{"compound": "CuInSiS4", "space_group": "I-4", "method": "r2SCAN", "refractive indices for light polarised (across c)": 2.502, "refractive indices for light polarised (along c)": 2.476}
{"compound": "beryllium metaphosphate (BeP2O6)", "space_group": "C2221", "method": "r2SCAN", "refractive indices for light polarised (along a)": 1.527, "refractive indices for light polarised (along b)": 1.514, "refractive indices for light polarised (along c)": 1.509}
{"compound": "W2SeS3", "space_group": "P-6m2", "method": "r2SCAN and r2SCAN+rVV10", "refractive indices for light polarised (across c)": 3.697, "refractive indices for light polarised (along c)": 2.383}
{"compound": "strontium pyrotantalate (Sr2Ta2O7)", "space_group": "Cmc21", "method": "r2SCAN", "refractive indices for light polarised (along a)": 2.060, "refractive indices for light polarised (along b)": 1.978, "refractive indices for light polarised (along c)": 2.053}